- parallel-stacked bilayer WS2 along the AbA BcB → AbA CaC sliding path, under a vertical pressure of 2 GPa, sites lettered from the bottom, anions in capitals: LDA (remark: not checked against measurements) energy of a shear domain wall (Frenkel-Kontorova model) 1.464 eV/nm, energy of a tensile domain wall (Frenkel-Kontorova model) 2.319 eV/nm, width of a tensile domain wall (Frenkel-Kontorova model) 4.66 nm
- breakdown of CH2CCH already adsorbed on cobalt (0001) into CH2C* and CH*: harmonic transition-state theory on rev-vdW-DF2 (remark: this method missed its lab check on barriers) log10 of the forward rate constant in s⁻¹ (200 °C) 2.3, log10 of the forward rate constant in s⁻¹ (300 °C) 4.2, log10 of the forward rate constant in s⁻¹ (400 °C) 5.5, log10 of the backward rate constant in s⁻¹ (300 °C, per site at unit coverages) 6.5
- 180° polarization domain wall on (31-40) in wurtzite-structure ZnO, an IDB* with a kink every 3½ cells, whose step moves those kinks, at +5% biaxial strain across the polar axis: HSE06 on r2SCAN+rVV10 geometries (remark: not checked against measurements) wall energy 115.6 mJ/m², barrier for the whole wall to move one step 27.4 mJ/m²
- gaseous RhCp(CO)(OH2), name: aqua(carbonyl)(cyclopentadienyl)rhodium: r2SCAN-D4//ωB97X-D3(BJ) (remark: not checked against measurements) vertical ionization energy 6.48 eV, adiabatic ionization energy 6.29 eV, vertical electron affinity 0.36 eV, adiabatic electron affinity (the anion is in loosely held pieces) 1.33 eV